- manganese fluorotitanate [P-1], -3% (010) biaxial strain: PBEsol (remark: doubtful) mean electron effective mass 3.41 electron masses
- Ga3N8Sc5 [C222]: LDA (remark: doubtful) mean electron effective mass 0.39 electron masses
- C8H18As2O4 [C2/m]: LDA mean electron effective mass 3.93 electron masses
- AuGaSTe [Cc]: AM05 mean electron effective mass 0.28 electron masses
- KTaN2 [Fd-3m]: PBEsol mean electron effective mass 0.46 electron masses
- Ni2ZrSnO6 [R3], spins ferromagnetic: HLE17 (remark: doubtful) mean electron effective mass 3.06 electron masses
- C5H12O4 [I-4], at 4 GPa: LDA mean electron effective mass 0.82 electron masses
- C2H6Se6 [P21/c], -0.5% uniaxial strain along [010]: rVV10 mean electron effective mass 1.28 electron masses